[DFT (PBEsol)] α-cristobalite SiO2(101) with a single-silanol density of 4.9 nm⁻², band of the bend of OH bonded to Hf and Si (one mode per cell) at the reacting site before the step O-HfBr3* + H2O → O-HfBr2(OH)* + HBr (earlier: HfBr4 binds at O-H and loses Br as HBr), slab model with a cell area of 1.6 nm² (remark: such values missed their lab check in r2SCAN+rVV10): harmonic wavenumber = 1161 cm-1
[rev-vdW-DF2] NH2/NH-terminated β-Si3N4(0001) (6.0 NH2 nm⁻², 6.0 NH nm⁻²), band of the rock of NH2 bonded to two Si (one mode per cell) at the reacting site after the step N-MoF5* + N2H4 → N-MoF4(NHNH2)* + HF (earlier: MoF6 binds at N-H and loses F as HF; one surface proton had also moved), slab model with a cell area of 1.5 nm² (remark: such values missed their lab check in r2SCAN+rVV10; the product may have lower forms; less sure, as it couples to atoms that were held): harmonic wavenumber = 756 cm-1
[DFT (PBEsol)] hydroxylated monoclinic HfO2(-111) with terminal and bridging OH densities of 2.3 and 2.3 nm⁻² respectively, band of the O-H stretch of hydrogen-bonded OH bonded to two Hf (the higher in wavenumber of 2 such; one mode per cell) at the reacting site after the step O-H* + MoF6 → O-MoF5* + HF, slab model with a cell area of 1.3 nm² (remark: such values missed their lab check in r2SCAN+rVV10; other bonds also changed, which the equation doesn't show; the product may have lower forms): harmonic wavenumber = 3495 cm-1
[rev-vdW-DF2] bare Si(001) slab with the (2×1) reconstruction, band of the wag of GeH2 bonded to Ge (mixed with the rock of GeH2 bonded to Ge; the lower in wavenumber of 2 such; one mode per cell) at the reacting site after the step Ge2H6(g) → Ge2H5* + H* (at the two atoms of one dimer (bare Si and bare Ge)), slab model with a cell area of 2.4 nm² (remark: the product may have lower forms): harmonic wavenumber = 462 cm-1